{"compound": "AgAuSn4", "space_group": "P4/mmm", "method": "r2SCAN+SOC", "volume [Å³/atom]": 25.4}
{"compound": "C11b Cr2Al", "system": "uniaxial [100] strain of +2%", "method": "SCAN", "volume [Å³/atom]": 12.3}
{"compound": "Al3PAsSb", "space_group": "Cm, no. 8", "method": "DFT-r2SCAN", "volume [Å³/atom]": 24.0}
{"compound": "titanium selenide Ti3Se", "space_group": "Cmcm, no. 63", "method": "optB88-vdW", "density of states within about 0.2 eV of the Fermi level [states/eV per atom]": 0.820}
{"compound": "chalcopyrite zinc silicon phosphide", "space_group": "I-42d, no. 122", "system": "uniaxial [110] strain of -1%", "method": "DFT-r2SCAN", "computed smallest direct gap [eV]": 1.605, "measured": "unstrained ZnSiP2 (I-42d): smallest direct gap = 2.96 eV (300 K, electroreflectance)"}
{"compound": "BaAuNiGa", "space_group": "R3m", "method": "MACE-MPA-0 (machine-learned potential)", "volume [Å³/atom]": 24.6}
{"compound": "Sc2MnFeAu8 intermetallic", "space_group": "I4/mmm, no. 139", "method": "r2SCAN+rVV10", "energy of formation [eV/atom]": -0.48}
{"compound": "niobium cobalt silicide Nb2CoSi2", "space_group": "Immm, no. 71", "method": "DFT-r2SCAN", "phonon-limited resistivity at 300 K [μΩ cm]": 29.7}